optB88-vdW predicts that the (110) face of YMn₄Si₂ (Cmmm, no. 65) (14.7 Å film) has a DOS near E_F (about ±0.2 eV) of 0.847 states/eV per atom. r²SCAN predicts that the (101) face of Mg₅Au₃ (I4/mcm, no. 140) (11.9 Å film) has a DOS near E_F (about ±0.2 eV) of 0.328 states/eV per atom. HSE gives IrAl6Si2 (P-62m) a DOS near E_F (about ±0.2 eV) of 0.158 states/eV per atom. r²SCAN gives the (110) face of In₂GeSTe₂ (I4mm, no. 107) (8.9 Å film) (remark: doubtful: the cell's symmetry or starting geometry may have kept it from a lower structure) a DOS near E_F (about ±0.2 eV) of 0.354 states/eV per atom.